Computed values

silicon carbide (SiC) in P6₃mc, indium on the silicon sublattice at the Si core of a basal 30° Shockley partial, 4H polytype, Burgers vector 1/3⟨1-100⟩, line along ⟨11-20⟩, glide plane (0001), core structure: glide set, with its core atoms paired along the line, one defect per 12.3 Å of line by dielectric-dependent r2SCAN hybrid on r2SCAN geometries (remark: the same calculation in r2SCAN missed its lab check in Si) -> defect–dislocation binding energy for q = -1, positive for attraction 0.78 eV